r²SCAN predicts that interstitial C at the Σ3 (112)[1-10] symmetric tilt grain boundary in CsCl-type NiAl (2.49 solute atoms per nm²) has a smallest distance between an carbon atom and any nickel atom of 1.85 Å, a smallest distance between an carbon atom and any aluminum atom of 1.95 Å, a net atomic charge of the C solute from Bader analysis of -1.91 e and an expansion normal to the boundary relative to the clean boundary of 0.14 Å. r²SCAN predicts that C migration by the interstitial mechanism in Ni3Al (space group Pm-3m) (at the highest saddle for diffusion in three dimensions, C next to 4 Ni and 2 Al) (remark: run without spin, though r2SCAN would give the crystal moments) has a closest C-Ni contact of 1.72 Å, a closest C-Al contact of 2.15 Å, a distance between the C atom and the closest Ni site of the perfect lattice of 1.28 Å and a C jump distance of 2.49 Å. r²SCAN predicts that the bound C–vacancy pair, with the vacancy on the Ni site, in Ni₂Si (space group Pnma, no. 62) (the lowest of the inequivalent Ni sites, C next to 3 Ni and 3 Si) has a closest C-Ni contact of 1.93 Å, a closest C-Si contact of 1.94 Å and a distance from C to the nearest ideal Ni lattice site (vacant) of 1.15 Å.